Simulation summary

According to PET-OMat-S (machine-learned potential), Mn₂AlPb (I4mm, #107) has a ΔHf of 0.13 eV atom⁻¹.

According to DFT (LDA), Ge₂In₂S₅ (P-3m1, #164) (remark: without LO-TO splitting) has a highest optical phonon frequency at Γ of 315 cm^-1.

At the DFT (PBEsol) level, Rb₂LaScS₄ (P2/m, #10) (remark: without LO-TO splitting) shows a highest optical phonon frequency at Γ of 275 cm^-1.

According to HSE03, ScInTe₂ (P6₃/mmc, #194) has a lowest optical phonon frequency at Γ (imaginary shown as negative) of 34.00 cm^-1.